Computed values

The (C_Si–V_Si) defect complex in diamond cubic silicon [Fd-3m, cubic] (defect charge of -2) was studied in r2SCAN (remark: such values missed their lab check; the ground state's spin is unsure; one k-point can split like atoms by about 0.3 eV; the frozen core may make Si's shifts 10 to 20% too large), where its mean initial-state Si 2p binding energy shift of 3 atoms at 2.5 Å from the defect centre, relative to the pristine crystal equals -0.34 eV, its initial-state Si 2p BE shift vs. pristine bulk (one atom, 2.7 Å from defect center) equals 0.26 eV, its initial-state Si 2p ΔBE referenced to the defect-free host (1 atom, distance to defect center 3.0 Å, algebraic minimum over 2 nonequivalent sites at that distance) equals -0.78 eV, its initial-state chemical shift of the silicon 2p binding energy, referenced to the perfect lattice, for the atom with the higher value of 2 distinct kinds lying 3.0 Å from the centre of the defect equals -0.44 eV, its initial-state Si 2p core-level binding energy shift relative to the pristine crystal, averaged over 2 atoms at 3.8 Å from the defect center (lower value of 2 inequivalent site types at that distance) equals -0.51 eV and its initial-state chemical shift of the silicon 2p binding energy, referenced to the perfect lattice, for the atom with the higher value of 2 distinct kinds lying 3.8 Å from the centre of the defect equals -0.39 eV.
P on Si's site next to a vacancy of N in β-Si3N4 [P63/m] (charge 0, on the N site with 3 Si at 1.73 to 1.74 Å) was studied in r2SCAN (remark: such values missed their lab check; the frozen core may make Si's shifts 10 to 20% too large), where its initial-state Si 2p ΔBE referenced to the defect-free host (1 atom, distance to defect center 2.2 Å, algebraic minimum over 2 nonequivalent sites at that distance) equals -0.14 eV, its initial-state chemical shift of the silicon 2p binding energy, referenced to the perfect lattice, for the atom with the higher value of 2 distinct kinds lying 2.2 Å from the centre of the defect equals -0.01 eV, its initial-state Si 2p BE shift vs. pristine bulk (one atom, 3.0 Å from defect center) equals 0.18 eV, its initial-state Si 2p BE shift vs. pristine bulk (one atom, 3.2 Å from defect center) equals 0.12 eV, its initial-state Si 2p BE shift vs. pristine bulk (one atom, 3.5 Å from defect center) equals 0.02 eV and its initial-state Si 2p BE shift vs. pristine bulk (one atom, 3.7 Å from defect center) equals -0.10 eV.
Within r2SCAN, Y on Si's site in zinc-blende SiGe [F-43m] (an ordered alloy, charge -1) (remark: such values missed their lab check; one k-point can split like atoms by about 0.3 eV; the frozen core may make Si's shifts 10 to 20% too large) is found to have a mean initial-state Si 2p binding energy shift of 3 atoms at 2.5 Å from the defect centre, relative to the pristine crystal of -0.22 eV, an initial-state Si 2p core-level binding energy shift relative to the pristine crystal, averaged over 2 atoms at 4.6 Å from the defect center (lower value of 2 inequivalent site types at that distance) of -0.30 eV, a Si 2p BE(defective) − BE(pristine), initial state only, 3-atom mean for the higher-valued of 2 kinds of site at 4.6 Å from the defect centre of -0.13 eV and a mean initial-state Si 2p binding energy shift of 2 atoms at 6.2 Å from the defect centre, relative to the pristine crystal of -0.30 eV.
Within r2SCAN, the (Cl_C–H_i) defect complex in 4H-silicon carbide [P6_3mc, hexagonal] (4H, q = 0, C site (4 × Si at 1.88–1.90 Å)) (remark: such values missed their lab check; the frozen core may make Si's shifts 10 to 20% too large) is found to have an initial-state Si 2p BE shift vs. pristine bulk (one atom, 0.5 Å from defect center) of 0.12 eV, a mean initial-state Si 2p binding energy shift of 3 atoms at 3.1 Å from the defect centre, relative to the pristine crystal of 0.10 eV, an initial-state Si 2p ΔBE referenced to the defect-free host (1 atom, distance to defect center 3.4 Å, algebraic minimum over 2 nonequivalent sites at that distance) of 0.94 eV, an initial-state chemical shift of the silicon 2p binding energy, referenced to the perfect lattice, for the atom with the higher value of 2 distinct kinds lying 3.4 Å from the centre of the defect of 1.00 eV and an initial-state Si 2p BE shift vs. pristine bulk (one atom, 3.8 Å from defect center) of -0.60 eV.
A H_i center in zircon-type hafnium silicate (defect charge of +1) was studied in r2SCAN (remark: such values missed their lab check; the frozen core may make Si's shifts 10 to 20% too large), where its initial-state Si 2p BE shift vs. pristine bulk (one atom, 2.2 Å from defect center) equals 0.85 eV, its initial-state Si 2p BE shift vs. pristine bulk (one atom, 2.5 Å from defect center) equals 0.39 eV and its initial-state Si 2p BE shift vs. pristine bulk (one atom, 3.3 Å from defect center) equals 0.29 eV.
Within r2SCAN, a Bi_Si center in sinoite (disilicon dinitride oxide) (defect charge of +1) (remark: such values missed their lab check; the frozen core may make Si's shifts 10 to 20% too large) is found to have a Si 2p binding-energy shift from the defect-free crystal in the initial-state approximation (average of 2 atoms 3.1 Å from the defect center, 3rd highest shift of 3 distinct groups at that distance) of 0.67 eV, a Si 2p BE shift vs. defect-free bulk in the initial-state approximation (single atom 3.1 Å from the defect centre, 2nd highest in value of 3 environments at this distance) of 0.71 eV, an initial-state Si 2p core-level binding-energy shift relative to the perfect crystal (single atom 3.1 Å from the defect center, highest value among 3 inequivalent sites at that distance) of 0.77 eV, an initial-state Si 2p ΔBE referenced to the defect-free host (1 atom, distance to defect center 3.2 Å, algebraic minimum over 2 nonequivalent sites at that distance) of 0.57 eV, an initial-state chemical shift of the silicon 2p binding energy, referenced to the perfect lattice, for the atom with the higher value of 2 distinct kinds lying 3.2 Å from the centre of the defect of 0.72 eV and an initial-state Si 2p BE shift vs. pristine bulk (one atom, 3.3 Å from defect center) of 0.72 eV.
Within r2SCAN, the (Al_Si–As_Si) defect complex in quartz (silica) [P3_221, trigonal] (defect charge of 0) (remark: such values missed their lab check) is found to have an initial-state Si 2p BE shift vs. pristine bulk (one atom, 4.1 Å from defect center) of -0.64 eV and an initial-state Si 2p BE shift vs. pristine bulk (one atom, 4.5 Å from defect center) of 0.53 eV.